DFT results

With phonons alone in r2SCAN, at 300 K, we obtain for ZrTi2B6 (P6/mmm) a mean free path of electrons at 300 K in r2SCAN of 38.0 nm.
With r2SCAN+rVV10, we obtain for Rb4Hf2(O2)F10 (C2/m) a formation energy of -3.43 eV/atom.
With r2SCAN+rVV10, we obtain for Cd11Ge2Te11 (Pmm2, #25) a density of 5.74 g/cm³, an energy above competing phases of 63 meV/atom and a cohesive energy of 2.51 eV/atom.
With DFT (r2SCAN), we obtain for a (100)-oriented Ga3N2O2F11 surface (C2/c, #15) an ionization potential of 7.97 eV.
Calculations on Cs2KCuSiTe4 (P212121, #19) (spin-paired calculation) with hybrid DFT (HSE06) yield a formation energy of -0.78 eV/atom.
With hybrid DFT (HSE06), we obtain for TlBaTiNbO6 (R3m, #160) a calculated least direct gap of 2.67 eV, a calculated band gap with spin-orbit coupling of 2.45 eV, a density of 7.15 g/cm³ and an energy above competing phases of 83 meV/atom.
With r2SCAN+rVV10, we obtain for NaLiCa4Sb2O2 (Pmm2, #25) a formation energy of -1.85 eV/atom.
With Boltzmann equation in PET-MAD, on a structure that the potential relaxed and DFT didn't, we obtain for AlWO4 (C2/m) (temperature: 300) a mean lattice thermal conductivity at 300 K by the Boltzmann equation in a learned potential of 30.10 W/(m K), a lattice thermal conductivity in its best direction at 300 K by the Boltzmann equation in a learned potential of 41.34 W/(m K), a lattice thermal conductivity in its worst direction at 300 K by the Boltzmann equation in a learned potential of 18.56 W/(m K), a ratio of the best direction's lattice thermal conductivity to the worst's at 300 K by the Boltzmann equation in a learned potential of 2.23, a mean lattice thermal conductivity with one isotope of each element at 300 K by the Boltzmann equation in a learned potential of 30.39 W/(m K) and a mean width of the phonons, as a share of their frequency, at 300 K by the Boltzmann equation in a learned potential of 0.89 %.
With DFT (r2SCAN), we obtain for c-Zr3N4 (I-43d) a formation energy of -1.75 eV/atom.
With DFT (r2SCAN), we obtain for a (001)-oriented GeSi2O6 surface (C2, #5) an ionization potential of 8.84 eV.
With r2SCAN+rVV10, we obtain for Sn2GeTeSe2 (Pnma, #62) a magnetic moment of 0.00 μB/atom.
Calculations on the (201) surface of Li6BeO4 (P42/nmc) with DFT (r2SCAN) yield a surface energy of 0.68 J/m2.